| crystal | space group | case | method | remark | result |
|---|---|---|---|---|---|
| Sr2AuBiO6 | C2/m, #12 | ε_biax = +1.6% in the (010) plane | HISS | - | calculated bandgap energy 3.61 eV |
| NbPt3 | P4/mmm, #123 | - | DFT (PBEsol) | - | C13 203.8 GPa; C33 410.8 GPa; C44 114.1 GPa; Voigt-Reuss-Hill Poisson ratio ν_VRH 0.328; speed of sound (longitudinal, polycrystalline) 4.697 km s⁻¹; S-wave velocity of the polycrystalline material 2.377 km s⁻¹ |
| Ti2GeSSe5 | P3m1, #156 | - | rVV10 | - | mean density of states in a window of roughly ±0.2 eV centred on EF 0.246 states/eV per atom; GH 20.36 GPa; aggregate Young's modulus Y (VRH) 52.14 GPa; C11 107.6 GPa; C12 33.65 GPa; C13 18.95 GPa |
| SrHfPd2 | P4/mmm | - | SevenNet-l3i5 (machine-learned potential) | without LO-TO splitting | highest optical phonon frequency at Γ 158 cm^-1 |
| CsAuS | Cmcm, #63 | - | evGW0@PBEsol | - | calculated direct band gap 3.328 eV |
| Zn3S2Te | P3m1 | -0.5% biaxial strain in the (0001) plane | DFT (PBEsol) | - | energy difference ΔE with respect to the unstrained lattice 0.731 meV atom⁻¹; half-trace of the in-plane stress tensor (compression negative) -0.667 GPa |
| Zr3Pt2 | P-3m1, #164 | - | r2SCAN meta-GGA | - | ΔEf -0.78 eV per atom |
| TiCo4Ge3 | I4/mmm, #139 | - | PET-OMat-S (machine-learned potential) | - | ΔEf -0.26 eV per atom |
| Ni2InSn | P-6m2, #187 | - | RPA@r2SCAN | - | formation energy referenced to the P63/mmc phases of NiSn and NiIn -1.944 meV atom⁻¹ |
| Fe3N2 | I4/mmm, #139 | +0.75% uniaxial deformation along [100] | DFT (PBEsol) | not the ground state | mean density of states in a window of roughly ±0.4 eV centred on EF 1.115 states/eV per atom; maximum zone-centre vibrational frequency of the computational cell 664.3 cm^-1; largest atomic spin magnetic moment 2.084 Bohr magnetons; energy difference ΔE with respect to the unstrained lattice 0.298 meV atom⁻¹; tension-positive uniaxial stress 1.564 GPa |
| W4Mo3 | R3m, #160 | - | HSE06 hybrid DFT | - | calculated bandgap energy 0.00 eV |
| Sc2InGaN4 | Cmmm, #65 | ε_biax = +1.2% in the (100) plane | SCAN | - | calculated direct band gap 0.705 eV |